r2SCAN ΔSCF on r2SCAN+rVV10 geometries gives a surface Hf atom (bonded to 6 O, and to O of the adsorbate; 3.2 Å below the adsorbate-free surface's top heavy atom) beside intact adsorbed iPrOH on a-HfO2 with OH coverage of 6.7 nm⁻² (surface concentration Γ = 0.84 nm⁻²) (remark: its lab check passed, but had no case like this; one small patch, and a learned potential made the glass; less sure for a transition metal in a compound) a Hf 4f7/2 binding energy shift relative to the substrate peak of 0.28 eV, a Hf 4f7/2 initial-state shift vs. the substrate line of 0.18 eV and a Hf 4f7/2 final-state shift vs. the substrate line of 0.10 eV.